DFT results

[r2SCAN] CaSc4Ag5 (space group P4/mmm): K0 = 75 GPa
[r2SCAN+U] Ac3ZnFe2O9 (space group P-3m1): formation enthalpy = -2.8 eV atom⁻¹
[r2SCAN] CrMnCoGe (space group F-43m, no. 216): formation enthalpy = 0.0 eV atom⁻¹
[r2SCAN+U] LiAgNpCl6 (space group P-31c, no. 163): magnitude of the Np spin magnetic moment with spin-orbit coupling = 2.74 Bohr magnetons, spin contribution to the total magnetic moment with SOC = 2.87 μB per formula unit
[r2SCAN] ScTiIr2 (space group P4/mmm, no. 123): nearest-neighbour Ti–Ir distance = 2.66 angstrom, nearest-neighbour Sc–Ir distance = 2.84 angstrom
[r2SCAN+rVV10] C20H36Sn2 (space group P-1, no. 2): electron effective mass along an axis tilted 9 degrees from [1−11] = 0.56 mₑ, electron effective mass along an axis tilted 26 degrees from [1−1−1] = 0.96 mₑ, electron effective mass along an axis tilted 6 degrees from [110] = 1.2 mₑ
[r2SCAN] YBS3 (space group P21/c): hydrostatic pressure coefficient of the energy gap = -22.9 meV/GPa, calculated volumetric deformation potential of the energy gap = 1.37 eV, calculated hydrostatic deformation potential of the lowest direct gap (dE/d ln V) = 1.87 eV, bulk modulus B = 59.6 GPa
[r2SCAN] full-Heusler Co2ZrGa (space group Fm-3m): volume dependence of the magnetic moment, ∂ln m/∂ln V = 1.67, bulk modulus B = 152 GPa
[r2SCAN] Sc4Ir3Pd (space group P4/mmm, no. 123): average QTAIM atomic volume of Sc = 9.8 Å^3, average QTAIM atomic volume of Ir = 24.2 Å^3, average QTAIM atomic volume of Pd = 23.4 Å^3
[r2SCAN+U+rVV10] CsBiMnCl6 (space group P312, no. 149): magnetic polarization J = 0.19 T
[r2SCAN+rVV10] RbTlGa2I4 (space group P2/m, no. 10): occupied Ga 4s band centre relative to the VBM = -3.50 eV, 4p-projected electron count per Ga site in the occupied bands = 1.0, 5p-projected electron count per I site in the occupied bands = 5.3, occupied I 5p band centre relative to the VBM = -1.98 eV
[r2SCAN] CsCl-type LaTl: average QTAIM atomic volume of La = 26.4 Å^3, average QTAIM atomic volume of Tl = 36.6 Å^3
[r2SCAN] PtTi4S8 (space group C2/m, no. 12): CIELAB lightness L* = 66, CIELAB a* (+ red, − green) = 6, colour coordinate b* = 3, C* value in CIELAB color space = 7
[r2SCAN+rVV10] K2NaLiSe2 (space group Ibam, no. 72): electric field gradient Vzz at K = 0.89 ×10²¹ V/m², potassium electric field gradient (EFG) asymmetry parameter = 0.40, magnitude of e²qQ/h at the K site = 1.30 MHz, highest-frequency K NQR line = 0.669 MHz, electric field gradient Vzz at Na = -0.48 ×10²¹ V/m², sodium electric field gradient (EFG) asymmetry parameter = 0.74
[r2SCAN] Mg2PdZn3 (space group R-3m): magnitude of e²qQ/h at the Pd site = 63.0 MHz, highest-frequency Pd NQR line = 18.9 MHz, electric field gradient Vzz at Zn = -5.76 ×10²¹ V/m², zinc electric field gradient (EFG) asymmetry parameter = 0.24, magnitude of e²qQ/h at the Zn site = 17.0 MHz, highest-frequency Zn NQR line = 5.04 MHz
[r2SCAN] La2MgIr4Ge3 (space group P-4m2, no. 115): average net Bader charge per La atom = 1.62 e, average net Bader charge per Mg atom = 1.56 e, average net Bader charge per Ir atom = -1.31 e, average net Bader charge per Ge atom = 0.14 e